1. a-Al2O3 with 7.2 F/nm², reaction SiMe3(NMe2) → SiMe3* + NMe2* (SiMe3(NMe2) = (dimethylamino)trimethylsilane), A = 1.11 nm², P = 10 Pa: transition-state theory on rev-vdW-DF2//r2SCAN+rVV10 (remark: this method missed its lab check on sticking probabilities; a product has no bond to the surface, and might desorb; one patch of a glass that a learned potential made; the product can fall back, so it assumes a further step that takes 1 s; the slab has a lower form; with estimated vibrations) log10 of the net rate per site in s⁻¹, ignoring competing reactions (150 °C) -11.5, log10 of the net rate per site in s⁻¹, ignoring competing reactions (250 °C) -8.9, log10 of the net rate per site in s⁻¹, ignoring competing reactions (350 °C) -9.7, log10 of the net rate per site in s⁻¹, ignoring competing reactions (450 °C) -10.5
2. clean (110) facet of W, reaction HfCp(NMe2)3 → C11H22HfN3* + H* (by C-H scission; HfCp(NMe2)3 = (cyclopentadienyl)tris(dimethylamido)hafnium) at a full inhibitor layer of hexafluoroacetylacetone (enol) (bound by Hhfac → C5HO2F6* + ½ H2; 2.0 per nm²), less one molecule per cell,, A = 1.48 nm², P = 10 Pa: transition-state theory on optB88-vdW//r2SCAN+rVV10 (remark: not checked against measurements; an unconfirmed saddle; assumes that the H is carried off; with estimated vibrations) log10 of the net rate per site in s⁻¹, ignoring competing reactions (150 °C) -0.6, log10 of the net rate per site in s⁻¹, ignoring competing reactions (250 °C) 2.0, log10 of the net rate per site in s⁻¹, ignoring competing reactions (350 °C) 3.4
3. clean (0001) facet of Ru, reaction HfCl4 → HfCl3* + Cl* at a full inhibitor layer of iodoethane (bound by EtI → C2H4* + I* + ½ H2; 2.5 per nm²), less one molecule per cell,, A = 1.57 nm², P = 10 Pa: transition-state theory on r2SCAN+rVV10 (remark: not checked against measurements; from a constrained structure, not a true saddle; the product can fall back, so it assumes a further step that takes 1 s; with estimated vibrations) log10 of the net rate per site in s⁻¹, ignoring competing reactions (150 °C) -0.7, log10 of the net rate per site in s⁻¹, ignoring competing reactions (250 °C) -0.5, log10 of the net rate per site in s⁻¹, ignoring competing reactions (350 °C) -0.3
4. clean (110) facet of Mo, reaction [C4H9O3P]H* + Mo(NtBu)2(NMe2)2 → [C4H9O3P]Mo(NtBu)2(NMe2)* + HNMe2 (Mo(NtBu)2(NMe2)2 = bis(tert-butylimido)bis(dimethylamido)molybdenum) at a full inhibitor layer of butylphosphonic acid (bound by BuPO3H2 → PC4H10O3* + ½ H2; 5.9 per nm²), less one molecule per cell,, A = 1.54 nm², P = 10 Pa: transition-state theory on rev-vdW-DF2//r2SCAN+rVV10 (remark: not checked against measurements; from a constrained structure, not a true saddle; the final products' energy is unknown; the reference layer relaxed to a lower form; with estimated vibrations) log10 of the net rate per site in s⁻¹, ignoring competing reactions (150 °C) -56.2, log10 of the net rate per site in s⁻¹, ignoring competing reactions (250 °C) -46.7, log10 of the net rate per site in s⁻¹, ignoring competing reactions (350 °C) -40.2
5. OH-terminated amorphous Ta2O5 (4.7 OH nm⁻²), reaction [C4H9S]* + Hf(NMe2)4 → NMe2* + [C4H9S]Hf(NMe2)3 (Hf(NMe2)4 = tetrakis(dimethylamido)hafnium) at a full inhibitor layer of butanethiol (bound by BuSH + OH* → C4H9S* + H2O; 3.1 per nm²), less one molecule per cell,, A = 1.27 nm², P = 10 Pa: transition-state theory on rev-vdW-DF2//r2SCAN+rVV10 (remark: not checked against measurements; no saddle was found; one patch of a glass that a learned potential made; the products lie above the transition state; the slab has a lower form; with estimated vibrations) log10 of the net rate per site in s⁻¹, ignoring competing reactions (150 °C) 3.9, log10 of the net rate per site in s⁻¹, ignoring competing reactions (250 °C) 2.2, log10 of the net rate per site in s⁻¹, ignoring competing reactions (350 °C) 0.9
6. amorphous HfO2 with 6.7 OH per nm², reaction MoO2Cl2 → MoO2Cl* + Cl*, 1.19 nm² cell, gas at 10 Pa: transition-state theory on rev-vdW-DF2//r2SCAN+rVV10 (remark: this method missed its lab check on sticking probabilities; a higher saddle may lie on the way; one patch of a glass that a learned potential made; other bonds change too; the product can fall back, so it assumes a further step that takes 1 s; the saddle may be that of another motion) log10 of the net rate per site in s⁻¹, ignoring competing reactions (150 °C) 0.3, log10 of the net rate per site in s⁻¹, ignoring competing reactions (250 °C) -0.3, log10 of the net rate per site in s⁻¹, ignoring competing reactions (350 °C) -2.4, log10 of the net rate per site in s⁻¹, ignoring competing reactions (450 °C) -4.0
7. amorphous TiO2 with 4.1 OH per nm², reaction Ru(EtCp)2 → Ru(EtCp)* + EtCp* (Ru(EtCp)2 = bis(ethylcyclopentadienyl)ruthenium), 1.46 nm² cell, gas at 10 Pa: transition-state theory on r2SCAN+rVV10 (remark: this method missed its lab check on sticking probabilities; a higher saddle may lie on the way; one patch of a glass that a learned potential made; the product can fall back, so it assumes a further step that takes 1 s; the saddle covers only part of the step; the saddle may be that of another motion; with estimated vibrations) log10 of the net rate per site in s⁻¹, ignoring competing reactions (150 °C) -24.6, log10 of the net rate per site in s⁻¹, ignoring competing reactions (250 °C) -20.3, log10 of the net rate per site in s⁻¹, ignoring competing reactions (350 °C) -19.2, log10 of the net rate per site in s⁻¹, ignoring competing reactions (450 °C) -18.6
8. Cu2O(100) with bridging OH at an areal density of 5.6/nm², standing in for copper's native oxide, reaction OH* + H2 → H* + H2O, A = 1.43 nm², P = 10 Pa: transition-state theory on HSE06-D3(BJ)//r2SCAN+rVV10 (remark: r2SCAN+rVV10 missed its lab check on barriers) log10 of the net rate per site in s⁻¹, ignoring competing reactions (150 °C) -8.8, log10 of the net rate per site in s⁻¹, ignoring competing reactions (250 °C) -6.5, log10 of the net rate per site in s⁻¹, ignoring competing reactions (350 °C) -5.0, log10 of the net rate per site in s⁻¹, ignoring competing reactions (450 °C) -3.8